DFT results

We ran PBEsol+U on AuCrS2 [R-3m, no. 166] and found that its total magnetic moment per atom is 0.00 Bohr magnetons per atom.